With DFT-r2SCAN, we obtain for V4CuGe2As in I4/mcm a volume of 14.0 Å³/atom.
With DFT-HSE06, we obtain for ⅔ H + ⅓ OH on diamond (111) an ionisation potential of 4.48 eV and an electron affinity of -0.837 eV.
With our DFT code (PBEsol), we obtain for Si: silicon with 5 H added, structure dc1624 an energy from the start of -1.04 eV.
With DFT-PBE, we obtain for purple plague (Al2Au) in Fm-3m a magnetic moment of 0.00 μB/atom.
Calculations on CeNiSn in Pnma with DFT-PBEsol yield an energy to lift an f electron into the empty bands, in the Hubbard-I limit of 1.5 eV.
With DFT-r2SCAN, we obtain for the BeNd2O6Ti(0001) surface in R-3 (remark: 4f levels left out) an ionization potential of 5.37 eV.
With DFT-PBE, we obtain for AgGeSr in Pnma a magnetic moment of 0.00 μB/atom.
With DFT-PBE, we obtain for IrLiSn4 in I4/mcm a formation energy of -0.29 eV/atom.
With r2SCAN+rVV10, we obtain for Th2N3H in P3m1 a density of 9.93 g/cm³, an energy above competing phases of 4 meV/atom and a cohesive energy of 6.49 eV/atom. Measurements on Th2N3H (monoclinic) find a density of 9.88 g/cm³ (powder, directly measured, not X-ray).
With r2SCAN+rVV10, we obtain for La2BiO2 in I4/mmm a density of 7.39 g/cm³, an energy above competing phases of -104 meV/atom, a cohesive energy of 6.30 eV/atom and a states at Fermi level of 0.15 per eV per atom.
Calculations on Al2GaSnZr2 in Pmma with DFT-r2SCAN yield a magnetic moment of 0.00 μB/atom.
Calculations on NbTaTi2 in Immm with r2SCAN+rVV10 yield a formation energy of 0.07 eV/atom.
Calculations on NOY2 in P4/mmm with DFT-r2SCAN yield a density of 6.09 g/cm³, a cohesive energy of 6.53 eV/atom and a states at Fermi level of 0.23 per eV per atom.
Calculations on the INTh(0001) surface in R-3m with r2SCAN+rVV10 yield a semilocal ionisation energy of 6.14 eV and a semilocal electron affinity of 4.11 eV.
Calculations on the Ca impurity in Al13Ga23N36 with VASP (PBE+U) yield a level above the valence edge of 0.9247 eV, a log10 of the hole capture coefficient of -6.33 cm³/s, a DLTS peak temperature of 411 K and a luminescence energy of 2.57 eV.
Calculations on the A15 Mo3Si(111) surface in Pm-3n with DFT-r2SCAN yield a surface energy of 3.12 J/m2.
Calculations on the neutral oxygen vacancy in calcium-ferrite-type CaGa2O4 (O-rich conditions) with DFT-r2SCAN yield a formation energy of 5.67 eV.
Calculations on SiC: 4H-SiC with 1 C, 1 O and 1 P added, in charge state −1, structure 1e04e0 with our DFT code (PBEsol) yield an energy from the start of -6.45 eV.
With r2SCAN+rVV10, we obtain for the Mg2O6PbSn(0001) surface in R-3 a semilocal ionisation energy of 6.23 eV and a semilocal electron affinity of 4.04 eV.
Calculations on F5K2Sb in Cmcm with DFT-r2SCAN yield a density of 3.62 g/cm³, an energy above competing phases of -40 meV/atom and a cohesive energy of 3.91 eV/atom.
Calculations on CuNi3SnTb in R3m with DFT-r2SCAN yield a formation energy of -0.32 eV/atom.
Calculations on the CsIr2Si2(001) surface in I4/mmm with r2SCAN+rVV10 yield a surface energy of 0.50 J/m2.
With r2SCAN+rVV10, we obtain for BrClFe in P2221 a calculated least direct gap of 0.82 eV.
Calculations on Ir–Ru–Ir(111) under +2% strain at 50 °C with VASP (RPBE) yield a d-band centre of -2.04 eV, a lowest exchange energy with the second layer of 0.36 eV, a CO adsorption energy of -1.47 eV, a M-CO stretch of atop CO of 481 cm⁻¹ and a C-O stretch of atop CO of 2043 cm⁻¹.